Computed values

Calculations on Sr₂HfTiO₆ in I4/m, #87 with LDA (remark: doubtful: it includes the strain energy of another functional's geometry) yield an energy relative to the composition-weighted average of SrTiO₃ and SrHfO₃ in their I4/mcm forms of 10.10 meV per atom.